DFT results

We ran r2SCAN+U on AcMgPuO₆ in P312 and found that its electrons per atom (filled shells, Pu 5f) is 4.7, its band centre from the valence band top (filled shells, Pu 5f) is -1.98 eV, its electrons per atom (filled shells, O 2p) is 4.6 and its band centre from the valence band top (filled shells, O 2p) is -2.11 eV.